Computed values

[an optimally tuned hybrid (PBE-based)] CuKTe (P63/mmc): tuned share of exact exchange at short range = 40.6 %, spread of the Wannier function that it's tuned on = 3.11 Å²
[r2SCAN+U] Fe5O6 (P-1): density = 5.29 g/cm³, energy above competing phases = 69 meV/atom
[GGA-PBEsol] fergusonite gadolinium orthoniobate: static dielectric constant = 21.9
[HSE] Sn2LiNaS5 (C2221): calculated least direct gap = 3.00 eV
[r2SCAN+U+rVV10] TiCl2 (titanium(II) chloride) (Fd-3m): largest altermagnetic splitting = 0.18 eV, mean altermagnetic splitting = 0.028 eV, lead of the best altermagnetic order over the best other = 1.4 meV per magnetic atom
[optB86b-vdW] scheelite-type rubidium perrhenate: net magnetic moment = 0.00 μB/atom
[HSE] Al2MgC3 (P-3m1): formation energy = 0.10 eV/atom
[r²SCAN] Pa2SrO6 (P63/mmc): calculated least direct gap = 3.50 eV
[r2SCANh] LaCa2H7 (Imm2): volume = 12.4 Å³/atom
[r2SCAN+rVV10] orthorhombic Ga2Se3 (Imm2): formation energy = -0.69 eV/atom; vs observed: Ga2Se3 (phase not stated): formation enthalpy -406 kJ/mol (298 K, emf cell)
[GGA-PBE] CrTiOBr7 (Fmm2): density = 2.29 g/cm³, energy above competing phases = 47 meV/atom, cohesive energy = 3.26 eV/atom
[GGA-PBE] MnP2O6 (manganese(II) metaphosphate) (I-42m): formation energy = -2.00 eV/atom
[evGW0] RuPSe (P21/c): calculated band gap = 1.59 eV
[r²SCAN] LuNa3Sb2 (P42/nmc): net magnetic moment = 0.00 μB/atom
[r²SCAN] EuLaRbF6 (P-6): volume = 15.9 Å³/atom
[r²SCAN] EuGeSi (P-3m1): shear modulus = 39 GPa, Young's modulus = 96 GPa
[r²SCAN] Ba3Zr4O11 (Cmmm): net magnetic moment = 0.00 μB/atom
[r²SCAN] C1b CoMnSb: density = 7.84 g/cm³, energy above competing phases = 48 meV/atom, cohesive energy = 3.64 eV/atom, states at Fermi level = 0.68 per eV per atom
[r²SCAN] Cd5LaSb4 (P-3m1): calculated band gap = 0.00 eV
[HSE] Be3H4F2 (C2): calculated least direct gap = 7.34 eV, density = 1.13 g/cm³, energy above competing phases = 48 meV/atom
[the learned potential PET-OMATPES, at its own relaxed structure and not DFT's] CrYF6 (Fm-3m): volume, as a learned potential alone relaxes it = 16.87 Å³ per atom, formation energy, as a learned potential alone relaxes it = -3.761 eV per atom, energy above rivals, as a learned potential alone relaxes it = 59 meV per atom
[r2SCAN+rVV10] PbTl2Br4 (Pbam): formation energy = -0.98 eV/atom
[r²SCAN] Sn2Co4NbY (P4/mmm): largest atomic moment = 1.24 μB, magnetisation = 0.37 T, size of the spin polarisation at Fermi level = 100 %, lead of parallel spins over the best other order = 27 meV per magnetic atom
[HSE] Ti5Se4S2Cl8 (P3): calculated band gap = 0.43 eV
[r²SCAN] epsilon-Ag2V4O11 (C2/m): net magnetic moment = 0.00 μB/atom
[r²SCAN] Pb2Tl2Pd (P4/mnc): net magnetic moment = 0.00 μB/atom
[r2SCAN+U] Ce3Na4Cs5F18 (P1): volume = 19.3 Å³/atom
[r²SCAN] Sn3Cu10Pd5 (P4mm): calculated band gap = 0.00 eV
[r²SCAN] CuHfSiSb (P4/nmm): volume = 18.1 Å³/atom
[r²SCAN] ZnHf2C (Cmcm): volume = 15.6 Å³/atom
[r²SCAN] PbGd2 (P63/mmc): bulk modulus = 56 GPa, shear modulus = 30 GPa, Young's modulus = 77 GPa
[GGA-PBE] RhMg2 (I4/mmm): formation energy = -0.41 eV/atom